Computed values

We ran DFT (PBE) on Cl1 Cs5 Te2 (Cmcm, No. 63) and found that its E_form is -1.19 eV/atom. We ran DFT (PBE) on Fe2 Y1 (P63/mmc, No. 194) and found that its calculated bandgap is 0.00 eV. When Sr3PbTe4 (Pm-3m) is calculated with r2SCAN+rVV10, the magnetic moment per atom is 0.00 μB per atom. We ran r2SCAN+rVV10 on I1 Sb2 Te1 (R-3m, No. 166) and found that its density ρ is 5.76 g cm⁻³, its formation energy ΔE_cp relative to the most competing phases is 25 meV per atom and its E_coh is 2.56 eV/atom. We ran hybrid DFT (HSE06) on Cs1 I4 K1 Te1 (P-1, No. 2) and found that its calculated min. direct gap is 2.32 eV. When Br1 Co1 S1 (F-43m, No. 216) is calculated with hybrid DFT (HSE06), the calculated bandgap is 2.15 eV. When Cu3 Fe1 Ga2 Ti2 (Pn-3m, No. 224) is calculated with DFT (r2SCAN), the E_form is -0.26 eV/atom. When LuTaOs2Si (P4/mbm) is calculated with DFT (PBE), the density ρ is 15.05 g cm⁻³, the formation energy ΔE_cp relative to the most competing phases is 211 meV per atom, the E_coh is 7.06 eV/atom and the electronic density of states at the Fermi level N(E_F) is 0.49 per eV per atom.